DFT results

Cs$_{4}$Pb$_{4}$I$_{3}$Cl$_{9}$ in No. 6, (100) in-plane biaxial strain of +1%; r2SCAN; electron band mass 0.89 m₀
tin selenide in No. 166; r2SCAN+rVV10; ρ 5.726 g/cc; mean NN distance 2.732 Å; a-axis length 4.050 Å; c-axis lattice parameter 24.22 Å; mean distance between the tin site and the 6 closest atoms 3.001 Å [observed: SnSe (orthorhombic, Pnma): density = 6.18 g/cm³]
Pd$_{10}$SeS$_{7}$ in No. 1, ε_[010] = -2%, uniaxial; PET-OMat-S (machine-learned potential); E$_{strain}$ 1.697 meV atom⁻¹; longitudinal stress in uniaxial tension (+) or compression (−) -1.548 GPa
Ni$_{4}$Al in No. 87; MS-PBEl; D(E) averaged from about 0.2 eV below to about 0.2 eV above E$_{F}$ 1.429 states/eV per atom
Fe8Al in I4/mmm; PET-OMat-S (machine-learned potential); lowest zone-center optical phonon frequency (negative if imaginary) 127.1 cm^-1
SrCa$_{4}$Ag$_{5}$ in No. 123, (001) in-plane biaxial strain of +0.5%; optB88-vdW; D(E) averaged from about 0.2 eV below to about 0.2 eV above E$_{F}$ 0.703 states/eV per atom
Ba$_{2}$Li$_{6}$In in No. 164; HSE06; average volume per atom 29 Å^3/atom
TiPdSi2 in P4/mmm, +2% biaxial strain in the (001) plane, other dimensions held; r2SCAN+rVV10; D(E) averaged from about 0.2 eV below to about 0.2 eV above E$_{F}$ 0.477 states/eV per atom; Fermi velocity averaged over the Fermi surface 4.506 10⁵ m/s
Ga$_{5}$Al$_{2}$Sb$_{7}$ in No. 119; r2SCAN; hole effective mass (harmonic mean over directions) 0.103 m₀
Zn$_{2}$SSe in No. 8, Cm configuration, 61% heteroatomic pairs; r2SCAN; ρ 4.760 g/cc; mean NN distance 2.364 Å; a-axis length 20.29 Å; cell length b 3.909 Å; c-axis lattice parameter 6.767 Å; interaxial angle β in the conventional cell 109.4 degrees
CdZn$_{4}$O$_{5}$ in No. 71, ε_[010] = +4.5%, uniaxial; HSE06; computed minimum direct energy gap 1.772 eV
CoNi$_{7}$ in No. 225, (001) in-plane biaxial strain of -1.5%; PBEsol; net spin moment 0.7 μB/atom
Cu$_{2}$HfSSe$_{2}$ in No. 12, ε_[010] = -1.2%, uniaxial; HSE06; maximum first-shell bond length around selenium 2.869 Å; mean transverse normal strain 0.353 %
Hg$_{2}$Cd$_{5}$S$_{4}$Se$_{3}$ in No. 160; PET-OMAD-S (machine-learned potential); bulk modulus B 55 GPa
YCu2As2Te2O4 in I4/mmm; HSE06+D3(BJ); D(E) averaged from about 0.4 eV below to about 0.4 eV above E$_{F}$ 0.132 states/eV per atom
Zr$_{3}$Pt$_{2}$NiGe$_{3}$ in No. 156, under biaxial strain of +1% in the (11$\bar{2}$0) plane, other dimensions fixed; PBEsol; computed minimum direct energy gap 1.282 eV
CaIn$_{2}$As in No. 123; HSE06; average volume per atom 25 Å^3/atom
Ti$_{3}$Ga$_{4}$ in No. 71, fixed Zr$_{3}$Ga$_{4}$ cell; r2SCAN; mean NN distance 2.595 Å; average first-shell bond length around the Ti site 2.933 Å
HfCo$_{5}$ in No. 216; r2SCAN; D(E) averaged from about 0.2 eV below to about 0.2 eV above E$_{F}$ 1.097 states/eV per atom; spin polarization near the Fermi level -61.27 %; isotropic shear modulus μ (Hill approximation) 67.79 GPa; Hill-averaged Young's modulus 181.1 GPa; elastic tensor component C$_{11}$ 234.4 GPa; elastic tensor component C$_{12}$ 158.0 GPa
GeCl$_{2}$Br$_{2}$ in No. 15, P = 4.5 GPa; PET-OMat-S+D3(BJ) (machine-learned potential); average volume per atom 24 Å^3/atom
C$_{12}$H$_{4}$P$_{2}$Se$_{2}$ in No. 2; r2SCAN+rVV10; average volume per atom 14 Å^3/atom
cesium bismuth telluride in No. 12, (100) in-plane biaxial strain of +2%; r2SCAN; electron band mass 0.31 m₀
SnZnSSe in No. 59; PBEsol; E$_{f}$ -0.4 eV/atom
potassium lutetium sulfide in No. 194; PBEsol; electron band mass 0.51 m₀
CsTcF$_{6}$ in No. 166; r2SCAN; computed bandgap 0.0 eV
TlCoF6 in R-3; BEEF-vdW; spin polarization near the Fermi level -99.63 %; largest local magnetic moment (spin contribution) 3.090 Bohr magnetons
K$_{2}$SnAs$_{2}$ in No. 72; PET-MAD-S 1.6 (machine-learned potential); E$_{f}$ -0.5 eV/atom
MoB4 in Immm; r2SCAN; ρ 5.444 g/cc; mean NN distance 1.860 Å; a-axis length 2.964 Å; cell length b 4.974 Å; c-axis lattice parameter 5.761 Å; mean distance between the molybdenum site and the 12 closest atoms 2.280 Å [observed: MoB4 (hexagonal): density = 6.18 g/cm³ (theoretical density)]
Cd$_{2}$LaRh in No. 63, ε_[010] = +2%, uniaxial; r2SCAN; average volume per atom 23 Å^3/atom
Ge2SeTe in Cm; r2SCAN0; computed bandgap 1.4 eV
CrSiSe$_{3}$ in No. 148; mBJ (remark: doubtful); hole effective mass (harmonic mean over directions) 0.611 m₀
MnCu2Ga in P4/mmm; rSCAN (remark: not the ground state; doubtful: it includes the strain energy of another functional's geometry); E$_{f}$ -0.1 eV/atom